DFT results

Q: What does SOGGA11 give for a substitutional cadmium impurity at the magnesium site (12-fold site) in tetragonal Ge1 Mg2 [#129] (on 1 of 16 sublattice sites)?
A: The density of states within about 0.4 eV of the Fermi energy is 0.222 states/eV per atom.

Q: What does HSE give for a hexagonal K1 P1 Zn1(11-20) slab [#194] (10.1 Å thick film)?
A: The calculated E_gap is 1.97 eV.

Task: estimate the HSE result for Sr substituting for Gd in GdVO4 [I41/amd] (1 in 6) (remark: doubtful: it includes the strain energy of another functional's geometry).
Answer: substitution energy E_sub 5.28 eV

Task: estimate the r²SCAN result for a neutral rhodium vacancy defect (next to 6 Ga, 6 Rh and 2 Sc) in monoclinic Ga5 Rh6 Sc1 [#12] (36-atom simulation cell).
Answer: average outward displacement of the defect's nearest neighbors -0.045 angstrom and maximum change in position of a host atom 0.150 angstrom

Task: estimate the r²SCAN result for the (100) surface of WRhPtNi [I-4m2] (5.7 Å film).
Answer: specific surface energy 2.98 J/m^2

Q: What does WC give for a substitutional arsenic impurity at the selenium site in rhombohedral Mg1 Se1 Te1 Zn1 [#160] (on 1 of 7 sublattice sites) (remark: doubtful: it includes the strain energy of another functional's geometry)?
A: The substitution energy E_sub is 2.62 eV.

Q: What does r²SCAN+D4 give for monoclinic Ca5 N2 S1 Se1 [#8]?
A: The mixing enthalpy with respect to C2/m Ca5N2Se2 and C2/m Ca5N2S2 is 2.481 meV per atom.

Q: What does HSE give for an orthorhombic K3 Nb1 O2 S2(110) slab [#42] (10.3 Å thick film)?
A: The ionization potential is 6.02 eV.

Q: What does PET-MAD-S 1.6 (machine-learned potential) give for orthorhombic Cu1 Ga1 Zn3 [#63]?
A: The incompressibility is 87 GPa.

Q: What does r²SCAN give for KHfO3 [C2/c]?
A: The formation energy from the elements is -2.80 eV atom⁻¹.

Task: estimate the r²SCAN result for a substitutional titanium impurity at the molybdenum site (15-fold site) in orthorhombic Mo4 Ni3 [#65] (on 1 of 16 sublattice sites).
Answer: lattice constant a 4.746 angstrom, length of lattice vector b 8.196 angstrom, lattice parameter c 4.784 angstrom, ⟨dNN⟩ (dopant site, 15-fold coordination) 2.843 angstrom and volumetric strain based on volume per atom 0.201 %

Task: estimate the HSE result for a substitutional lead impurity at the thallium site in rhombohedral Br6 Na2 Tl1 Y1 [#146] (on 1 of 4 sublattice sites).
Answer: lattice constant a 7.584 angstrom, lattice parameter c 20.70 angstrom and volumetric strain based on volume per atom -0.004 %

Task: estimate the r²SCAN result for Ag8Ga3 [C2/m].
Answer: V/N 16.9 Å3/atom

Task: estimate the GGA-PBEsol result for cubic Mn2 Nb1 Zr1 [#225].
Answer: lowest zone-center optical phonon frequency (negative if imaginary) 221.7 cm-1

Q: What does GGA-PBEsol give for a substitutional indium impurity at the calcium site in monoclinic Al1 Ca1 Li1 N2 [#14] (on 1 of 8 sublattice sites) (remark: doubtful)?
A: The total magnetization of the cell is 0.333 μB and the largest on-site spin moment is 0.051 μB.

Q: What does LDA give for tetragonal Ag1 Al8 [#139]?
A: The V/N is 15.7 Å3/atom.

Task: estimate the GGA-PBEsol result for orthorhombic Cl5 Cs2 Ir1 O1 [#63].
Answer: total magnetic moment per atom 0.22 μ_B/atom

Task: estimate the HSE result for a substitutional magnesium impurity at the iridium site in A15 Ti3Ir [#223] (dopant: Mg, 25%).
Answer: density of states within about 0.4 eV of the Fermi energy 0.971 states/eV per atom

Task: estimate the MACE-MPA-0 (machine-learned potential) result for a neutral silver vacancy defect (next to 6 Al and 3 Zr) in trigonal Ag1 Al1 Zr1 [#157] (27-atom cell, μi = μi(pure element)).
Answer: defect formation energy 0.99 eV

Q: What does r²SCAN give for rhombohedral Bi2 Cs2 Rb2 Zn1 [#166]?
A: The effective mass of electrons is 0.24 mₑ.

Task: estimate the HSE result for a neutral gold-on-tin antisite defect (next to 4 Au and 8 Pd) in tetragonal Au6 Pd7 Sn3 [#123] (32-atom cell, μi = μi(pure element)) (remark: doubtful: it includes the strain energy of another functional's geometry).
Answer: defect formation energy 0.96 eV

Task: estimate the MS-PBEl result for the (001) surface of CaV2O6 [C2/c] (11.1 Å film) (remark: doubtful: it includes the strain energy of another functional's geometry).
Answer: specific surface energy 0.46 J/m^2

Task: estimate the HSE result for a monoclinic Ba3 Cu2 Pd2(010) slab [#12] (8.7 Å thick film).
Answer: calculated E_gap 0.00 eV

Q: What does PET-OMat-S (machine-learned potential) give for monoclinic Co1 Ir1 Ru16 [#12]?
A: The formation energy from the elements is 0.10 eV atom⁻¹.